Q: What does r2SCAN, initial state alone give for CsSbSe2 (P2_1/c) (element: Cs)?
A: The average cesium 3d5/2 XPS binding energy (initial-state estimate) is 723.59 eV and the span of 3d5/2 core-level energies over all cesium sites without final-state effects is 0.00 eV.